rhombohedral YPdZn4 (R3m) | GGA-PBEsol | average volume per atom 16.2 A^3/atom